First-principles data

TiLaSi₂ (space group Pmn2₁) was studied in PBE, where its calculated band gap equals 0.0 eV.